Computed values

DFT (PBEsol) predicts that the neutral nitrogen vacancy (next to 3 Ge and 1 Si) in rhombohedral ZrGe4SiN8 (space group R3m) (28-atom simulation cell) (remark: doubtful) has a total spin moment ms of the cell of 0.249 μ_B and a maximum local spin moment of 0.016 μ_B.
BEEF-vdW gives the neutral chlorine vacancy (site 1 of 3) in monoclinic molybdenum trichloride oxide (MoOCl3) (space group C2) (30-atom simulation cell) a total spin moment ms of the cell of 7 μ_B and a maximum local spin moment of 1.091 μ_B.
MS1 predicts that a neutral N vacancy (next to 4 B) in AlBN2 (space group P-4m2) (32-atom cell) (remark: doubtful: the moment doesn't fit the electron count, so bands are partly filled on this k-mesh) has a total spin moment ms of the cell of 0.593 μ_B and a maximum local spin moment of 0.059 μ_B.
AM05 predicts that cobalt-site cadmium in rhombohedral Cr2CoGaO6 (space group R3) (substituted fraction x = 1/4) has a total spin moment ms of the cell of 23 μ_B and a maximum local spin moment of 2.697 μ_B.
DFT (PBEsol) predicts that scandium-site indium in tetragonal Sc2MnS4 (space group I4_1/amd) (substituted fraction x = 1/8) (remark: not the ground state) has a total spin moment ms of the cell of 20 μ_B and a maximum local spin moment of 4.097 μ_B.
DFT (r2SCAN) predicts that thallium-site rubidium (8-fold site) in tetragonal Tl3CoCl5 (space group I4/mcm) (substituted fraction x = 1/12) has a total spin moment ms of the cell of 12 μ_B and a maximum local spin moment of 2.532 μ_B.
SOGGA11 gives Sb substituting for Se (site 3 of 3) in Si2SSe3 (space group Cm) (1 in 18) a total spin moment ms of the cell of 1 μ_B and a maximum local spin moment of 0.253 μ_B.
DFT (r2SCAN) predicts that sulfur-site arsenic (site 2 of 2) in monoclinic sodium orthothioborate (Na3BS3) (space group C2/c) (substituted fraction x = 1/12) has a total spin moment ms of the cell of 1 μ_B and a maximum local spin moment of 0.246 μ_B.
DFT-LDA predicts that chromium-site nickel in tetragonal Rb2CrH5 (space group P4/mmm) (substituted fraction x = 1/4) (remark: not the ground state) has a total spin moment ms of the cell of 10 μ_B and a maximum local spin moment of 3.446 μ_B.
hybrid DFT (HSE06) gives the neutral tellurium vacancy in tetragonal CrPd5Te (space group P4/mmm) (28-atom simulation cell) (remark: not the ground state) a total spin moment ms of the cell of 15.28 μ_B and a maximum local spin moment of 3.637 μ_B.
DFT (r2SCAN) predicts that the neutral rubidium vacancy in hexagonal RbVBr3 (space group P6_3/mmc) (30-atom simulation cell) has a total spin moment ms of the cell of 17 μ_B and a maximum local spin moment of 2.532 μ_B.
DD-r²SCANH gives magnesium-site palladium in tetragonal magnesium aluminium oxide (MgAl2O4) (space group I4_1/amd) (substituted fraction x = 1/4) a total spin moment ms of the cell of 2 μ_B and a maximum local spin moment of 1.376 μ_B.